1. magnesium indium telluride [P4̄2m]: DFT (PBEsol) me* 0.12 mₑ
2. SrCaI2Br2 [P-1]: DFT (PBEsol) me* 0.43 mₑ
3. Al2 Ga1 N2 P1 [P2₁]: N12 (remark: doubtful) me* 0.43 mₑ
4. Na2 P1 S4 Tl1 [I4̄2m]: DFT-LDA (remark: doubtful) me* 1.52 mₑ
5. Li1 Sb1 Te2 [R3̄m]: DFT (PBEsol) me* 0.15 mₑ
6. As1 Ca1 Mg1 P1 Sr1 [Cmc2₁]: r2SCAN meta-GGA me* 0.36 mₑ
7. barium bismuth oxyborate [C2/m]: TM me* 0.79 mₑ
8. Ca3S2BrCl [Cm]: r²SCAN-L me* 0.64 mₑ
9. Cl1 I1 Mg1 O2 Pb1 Sr1 [Cm]: HISS+SOC me* 0.70 mₑ
10. Sr2Ge4Sb3As [Cm]: HSE06 hybrid DFT me* 0.15 mₑ
11. Cd1 Hg1 Mg2 S3 Se1 [Pm]: EV93 me* 0.23 mₑ
12. Ag4Br3Cl [Amm2]: DFT (PBEsol) me* 0.21 mₑ
13. ZnSiN2 [I-42d]: GLLB-SC me* 0.33 mₑ
14. Cs1 Hg1 I6 In1 [P312]: r2SCAN meta-GGA (remark: doubtful) me* 0.54 mₑ
15. Ca1 N1 O2 Sb1 [Ima2]: DFT (PBEsol) me* 0.38 mₑ
16. Cs1 O2 Y1 [R3̄m]: r2SCAN meta-GGA me* 0.47 mₑ